crystal  case  method  remark  base-10 logarithm of the per-bond reaction rate in s⁻¹ under equilibrium with the gas phase (p = 1 bar, T = 25 °C)
hydrogenated amorphous Si network (H12Si108) in which 10% of the atoms are H  reaction Si-Si + NH3 → Si-NH2 + H-Si of one molecule with one Si-Si bond, scission of a representative 2.33 Å Si–Si bond, attacked end attached to 4 Si, leaving end to 4 Si at 98°, 99° and 102° relative to the scissile bond  transition-state theory on r2SCAN+rVV10  not checked against measurements; a learned potential made the glass; other bonds change too; some cells of the glass have a lower form; may be several orders of magnitude too high; no tunnelling or back reaction  -74.2